Computed values

When the (001) surface plane of Ba1 In1 (space group Cmcm) (5.5 Å thick film) is calculated with mTASK, the work function is 1.5 eV.
When the (10-10) surface plane of Ga1 Ir1 Sc1 (space group P-62m) (12.1 Å thick film) is calculated with r²SCAN+SOC, the work function is 3.5 eV.
We ran HSE06 hybrid DFT on the (100) surface plane of Mo5 Ta3 (space group I4mm) (9.0 Å thick film) and found that its work function is 4.6 eV.
We ran HISS on the (11-20) surface plane of Au1 Bi6 Pd1 (space group R-3) (3.5 Å thick film) and found that its work function is 4.7 eV.
When the (10-10) surface of MgPdF6 (space group R-3) (7.2 Å film) is calculated with SG4, the work function is 8.4 eV.
When the (110) surface plane of Ga3 Pt1 Ru2 (space group P4/mmm) (8.6 Å thick film) is calculated with HSE06 hybrid DFT, the work function is 5.0 eV.
When the (100) surface plane of Cu1 Fe1 Zr3 (space group C2/m) (15.7 Å thick film) is calculated with r²SCAN+rVV10, the work function is 2.9 eV.
We ran DFT (PBEsol) on the (110) surface plane of Ag7 Cu3 (space group P4mm) (6.0 Å thick film) and found that its work function is 4.6 eV.
We ran HSE06 hybrid DFT on the (100) surface plane of N1 Ti1 Zr2 (space group Immm) (8.2 Å thick film) and found that its work function is 2.7 eV.
When the (11-20) surface plane of C2 In1 P1 Ti4 (space group P-6m2) (6.2 Å thick film) is calculated with HSE06 hybrid DFT, the work function is 3.7 eV.
We ran WC on the (110) surface of MgSc2Co (space group P4/mmm) (4.4 Å film) and found that its work function is 2.8 eV.
When a sheet of VSiTe (space group P4/nmm) (2 layers) is calculated with rVV10, the work function is 4.6 eV.
When the (110) surface plane of Fe1 Ge1 Ru1 Ti1 (space group F-43m) (10.4 Å thick film) is calculated with r²SCAN+rVV10 (remark: doubtful: the cells may be in different spin or electronic states, so their differences needn't come from the stated change), the work function is 4.4 eV.
When the (100) surface plane of Rh2 Y2 Zn1 (space group C2/c) (19.1 Å thick film) is calculated with HSE06 hybrid DFT, the work function is 3.3 eV.
We ran r2SCAN meta-GGA on the (11-20) surface plane of Au3 In1 Sc4 (space group R-3m) (12.0 Å thick film) and found that its work function is 3.8 eV.
We ran r2SCAN meta-GGA on the (100) surface plane of Ge6 Mo1 V1 W1 (space group Fmm2) (4.6 Å thick film) and found that its work function is 4.5 eV.
When the (001) surface plane of Ir1 Nb1 (space group P21/m) (14.6 Å thick film) is calculated with DFT (PBEsol), the work function is 4.1 eV.
When the (11-20) surface plane of N1 O1 Y2 (space group R-3m) (10.2 Å thick film) is calculated with HSE06 hybrid DFT, the work function is 3.1 eV.
When the (100) surface of Nb4WSi3 (space group I4/mcm) (9.9 Å film) is calculated with HSE06 hybrid DFT, the work function is 4.3 eV.
When the (0001) surface of MoPt3Pd3 (space group P63/m) (4.5 Å film) is calculated with vdW-DF3-opt2, the work function is 5.5 eV.
We ran r2SCAN meta-GGA on the (11-20) surface plane of Al3 Co1 Ni2 Ru2 (space group R3m) (6.1 Å thick film) and found that its work function is 4.8 eV.
We ran HSE06 hybrid DFT on the (10-11) surface plane of Pt3 Ru2 (space group R-3m) (4.7 Å thick film) and found that its work function is 5.3 eV.
We ran r2SCAN meta-GGA on a thin (001)-oriented layer of As2 Hf1 Ni1 (ca. 13 Å thick, in the ordered crystal's own setting) and found that its work function is 4.7 eV.
We ran PBEsol+SOC on the (001) surface plane of Al1 Fe2 (space group I41/amd) (16.7 Å thick film) and found that its work function is 4.5 eV.